Crystal	Symmetry	System	Method	Remark	Result
substitutional C on an O site with added H near the amorphous HfO2/amorphous InGaZnO4 interface	-	3.1 Å into the amorphous InGaZnO4 from interface 1	DFT-HSE06	one site in one model; includes a wider rearrangement of the stack; the passivant doesn't stay bonded at the defect; not checked against measurements	energy required to remove the H atom to a free neutral atom at fixed defect charge -1 4.28 eV
bare (110) facet of GaSb	-	etch step *Ga + *SbH2 + HF(g) → *Ga-F + SbH3(g) (HF turning SbH2 into SbH3; once the site has reacted with 2 HF), 1.58 nm² cell	HSE06-D3(BJ)//r2SCAN+rVV10	not checked against measurements; the reference surface relaxed to a lower form	reactant adsorption energy before reaction (negative means binding) -0.48 eV; ΔE (separated reactants → separated products) 1.66 eV; reaction energy from the separated reactants to the adsorbed products, before desorption 0.45 eV
adsorbed (CH3)2NNH2 on Mo(110) with preadsorbed (CH3)3CN at 2.9 per nm²	-	1.75 nm² cell	rev-vdW-DF2	this method missed its lab check on clean surfaces	adsorption energy E_ads (negative = bound) -0.50 eV
BiSbTe3	No. 10	Si-for-Te substitution, an ordered alloy, on the 2n site with 1 Sb + 2 Bi neighbours at a mean 3.04 Å, with the pure elements as reservoirs	DFT-HSE06	an unsure finite-size correction; not checked against measurements	ΔH_f (E_F = E_VBM + E_g/2) 1.96 eV; equilibrium charge state for a mid-gap Fermi level -2 e; formation energy in the 0 charge state with the Fermi level at the valence band maximum 2.12 eV; formation energy in the -2 charge state with the Fermi level at the valence band maximum 2.60 eV
ZnO (wurtzite), Be content 8.33% of cation sites	-	(0001) film at +3% biaxial strain, one quasi-random Zn44Be4O48 cell, single domain	DFT-PBEsol	not checked against measurements	elastic stiffness constant C11 197 GPa; elastic stiffness constant C12 104 GPa; elastic stiffness constant C13 99 GPa; elastic stiffness constant C33 172 GPa; elastic stiffness constant C44 45 GPa
hydroxylated (101) surface of α-cristobalite SiO2, 4.9 OH nm⁻², all single silanols	-	reaction O-Hf(NEtMe)3* + AcOH → O-Hf(NEtMe)2(OAc)* + HNEtMe (co-reactant's ligand exchange; following O-H* + Hf(NEtMe)4 → O-Hf(NEtMe)3* + HNEtMe; the grafted Hf is bonded to one O and one OH of the surface), 1.63 nm² cell	r2SCAN+rVV10	this method missed its lab check on barriers; a higher saddle may lie on the way; a lower path may exist; the saddle may be that of another motion	energy barrier measured from the adsorbed state 0.77 eV
4H-SiC	P63mc	F on C's site next to Mg on Si's site, 4H polytype, charge 0, spin 1/2, on the hexagonal site of C and the quasi-cubic site of Si, about C1 symmetry, nucleus: F with 2 Si at 1.80 to 2.03 Å and 1 Mg at 2.06 Å, part of the defect, 2.62 Å from the atom with the most spin	DFT-HSE06	this charge is never the stable one; in a test radical the isotropic part was over 25% off the all-electron value	principal value of A(¹⁹F) with the smallest magnitude 1213 MHz; principal fluorine-19 hyperfine coupling of intermediate magnitude 1220 MHz; principal value of A(¹⁹F) with the largest magnitude 1405 MHz; A_FC^core(¹⁹F) -16.0 MHz
a-In-Zn-O (cation ratio In:Zn = 1:2)	-	O atom (bonded to 4 Zn at 1.90 to 2.12 Å), defect-free, quenched sample 4	HSE06 on r2SCAN geometries	such values missed their lab check; a learned potential made the glass	¹⁷O C_Q -3.09 MHz